{"compound": "Ra3Sb2S8", "space_group": "P-3m1", "method": "r2SCAN+rVV10", "calculated least direct gap with spin-orbit coupling [eV]": 1.79}
{"compound": "CsNaPb₂I₆ (cesium sodium lead iodide)", "space_group": "R3", "method": "r2SCAN+rVV10", "calculated least direct gap with spin-orbit coupling [eV]": 1.34}
{"compound": "cotunnite-type BaI₂", "method": "r2SCAN+rVV10", "calculated least direct gap with spin-orbit coupling [eV]": 3.34}
{"compound": "Tl2MgBr8", "space_group": "C2/c", "method": "r2SCAN+rVV10", "calculated least direct gap with spin-orbit coupling [eV]": 1.54}
{"compound": "KIBr₄", "space_group": "I4/mcm", "method": "r2SCAN+rVV10", "calculated least direct gap with spin-orbit coupling [eV]": 1.93}
{"compound": "Rb₂HgCdBr₆ (rubidium mercury cadmium bromide)", "space_group": "C2/m", "method": "r2SCAN+rVV10", "calculated least direct gap with spin-orbit coupling [eV]": 1.32}
{"compound": "La₃SbS₅Cl₂", "space_group": "Cc", "method": "r2SCAN+rVV10", "calculated least direct gap with spin-orbit coupling [eV]": 2.64}
{"compound": "Cs₃Sr₂PaSe₆ (cesium strontium protactinium selenide)", "space_group": "C2/m", "method": "r2SCAN+rVV10", "calculated least direct gap with spin-orbit coupling [eV]": 1.85}
{"compound": "C₅H₂BrI₂N", "space_group": "Pnma", "method": "r2SCAN+rVV10", "calculated least direct gap with spin-orbit coupling [eV]": 2.99}
{"compound": "KCaSbI6", "space_group": "P312", "method": "r2SCAN+rVV10", "calculated least direct gap with spin-orbit coupling [eV]": 2.38}
{"compound": "Hg2(CN2)Cl2", "space_group": "P21/c", "method": "DFT (r2SCAN)", "calculated least direct gap with spin-orbit coupling [eV]": 2.24}
{"compound": "Sr₃AcRhO₆ (strontium actinium rhodium oxide)", "space_group": "R3̄c", "method": "DFT (r2SCAN)", "calculated least direct gap with spin-orbit coupling [eV]": 2.24}
{"compound": "Rb₂WS₄ (rubidium tungsten sulfide)", "space_group": "Pnma", "method": "r2SCAN+rVV10", "calculated least direct gap with spin-orbit coupling [eV]": 2.17}
{"compound": "KPbAs (potassium lead arsenide)", "space_group": "P6₃mc", "method": "r2SCAN+rVV10", "calculated least direct gap with spin-orbit coupling [eV]": 0.44}
{"compound": "RbTl₂HCl₄", "space_group": "Fmm2", "method": "r2SCAN+rVV10", "calculated least direct gap with spin-orbit coupling [eV]": 2.73}
{"compound": "Li₂CdW₂O₈ (lithium cadmium tungsten oxide)", "space_group": "P1̄", "method": "DFT (r2SCAN)", "calculated least direct gap with spin-orbit coupling [eV]": 3.75}
{"compound": "beta-In(IO₃)₃", "method": "r2SCAN+rVV10", "calculated least direct gap with spin-orbit coupling [eV]": 3.58}
{"compound": "K₂NaIBr₆", "space_group": "P1̄", "method": "r2SCAN+rVV10", "calculated least direct gap with spin-orbit coupling [eV]": 1.84}
{"compound": "La2AuScTe5", "space_group": "Cmc21", "method": "r2SCAN+rVV10", "calculated least direct gap with spin-orbit coupling [eV]": 0.13}
{"compound": "Cs3Pb2P7O21", "space_group": "P-1", "method": "DFT (r2SCAN)", "calculated least direct gap with spin-orbit coupling [eV]": 4.79}
{"compound": "NaSbTeS", "space_group": "R3m", "method": "r2SCAN+rVV10", "calculated least direct gap with spin-orbit coupling [eV]": 1.46}
{"compound": "Rb₃Li₃Sb₂ (rubidium lithium antimonide)", "space_group": "R3̄m", "method": "r2SCAN+rVV10", "calculated least direct gap with spin-orbit coupling [eV]": 1.53}
{"compound": "MgZnW₂N₄ (magnesium zinc tungsten nitride)", "space_group": "P3̄m1", "method": "DFT (r2SCAN)", "calculated least direct gap with spin-orbit coupling [eV]": 2.00}
{"compound": "Rb₂SnI₂Br₄", "space_group": "I4/m", "method": "r2SCAN+rVV10", "calculated least direct gap with spin-orbit coupling [eV]": 1.13}